Simulation summary

## BaSrZrO4 in P21/c
r²SCAN results
net magnetic moment μ: 0.00 μB per atom

## CaPd2O2(SeO4) in P21/m
r²SCAN results
net magnetic moment μ: 0.00 μB per atom

## Cr3SiTe3 in R-3m
r²SCAN results
net magnetic moment μ: 0.46 μB per atom

## YTa3N6 in Cmcm
r²SCAN results
net magnetic moment μ: 0.00 μB per atom

## CoAlSi in F-43m
r²SCAN results
net magnetic moment μ: 0.00 μB per atom

## Pd2Au3 in P-3m1
r²SCAN results
net magnetic moment μ: 0.00 μB per atom

## TiIrF5 in I-4
r2SCAN+U results
remark: the magnetic order is undecided
net magnetic moment μ: 0.14 μB per atom

## ZnGe2P2 in P-3m1
r2SCAN+rVV10 results
net magnetic moment μ: 0.00 μB per atom